Task: estimate the r2SCAN+rVV10 result for the cubic PbS(100)/half-Heusler NdPdBi(100) interface.
Answer: ideal work of separation 0.953 J/m², minimum distance across the interface d_min 2.49 Å and interfacial dipole -0.108 eV

Q: What does r2SCAN+rVV10 give for Fm-3m YSe(100) on R-3m MgCN2(01-12) (remark: this method failed a lab check: work of separation)?
A: The ideal work of separation is 0.538 J/m².

Q: What does r2SCAN+rVV10 give for the L12 NbRh3(100)/cubic NiAl(110) interface?
A: The ideal work of separation is 4.25 J/m², the minimum distance across the interface d_min is 2.43 Å and the work function of NbRh3 minus that of NiAl is -0.213 eV.

Q: What does r2SCAN+rVV10 give for Pnma PrScO3(001) on I-42d CuInSe2(110)?
A: The ideal work of separation is 1.20 J/m², the minimum distance across the interface d_min is 1.93 Å and the interfacial dipole is -0.904 eV.

Q: What does r2SCAN+rVV10 give for Fm-3m K2S(110) on Pm-3m BaSnO3(110)?
A: The ideal work of separation is 1.08 J/m², the minimum distance across the interface d_min is 2.43 Å and the interfacial dipole is -2.30 eV.

Task: estimate the r2SCAN+rVV10 result for the rhombohedral CaCO3(10-14)/rhombohedral CaMgC2O6(10-14) interface.
Answer: ideal work of separation 1.21 J/m², minimum distance across the interface d_min 2.05 Å and interfacial dipole 0.0357 eV

Task: estimate the r2SCAN+rVV10 result for the cubic CdTe(111)B/α-B6O(0001) interface.
Answer: ideal work of separation 1.62 J/m², minimum distance across the interface d_min 2.26 Å and interfacial dipole -0.0215 eV

Task: estimate the r2SCAN+rVV10 result for the cubic ScPd3(100)/rhombohedral NaErS2(10-14) interface (remark: this method failed a lab check: work of separation).
Answer: ideal work of separation 1.51 J/m²

Task: estimate the r2SCAN+rVV10 result for the cubic CaO(100)/cubic Rb2Se(110) interface, coincidence cell 2.
Answer: ideal work of separation 0.320 J/m², minimum distance across the interface d_min 2.99 Å and interfacial dipole 0.293 eV

Task: estimate the r2SCAN+rVV10 result for the cubic ScNiBi(110)/cubic HfPdSn(110) interface.
Answer: ideal work of separation 3.57 J/m², minimum distance across the interface d_min 2.60 Å and interfacial dipole -0.515 eV

Q: What does r2SCAN+rVV10 give for the cementite-type Cr3C(010)/monoclinic Ba3As14(011) interface (remark: this method failed a lab check: work of separation)?
A: The ideal work of separation is 3.50 J/m².

Q: What does r2SCAN+rVV10 give for P63/mmc BaAgSb(10-12) on R-3m RbTmS2(10-11)?
A: The ideal work of separation is 0.449 J/m², the minimum distance across the interface d_min is 2.56 Å and the interfacial dipole is 1.60 eV.